Task: estimate the optB88-vdW result for a bismuth substitutional on tungsten in WMoS₄ (P-6m2) (1-in-4 replacement).
Answer: computed gap between the highest occupied and lowest unoccupied levels 0.000 eV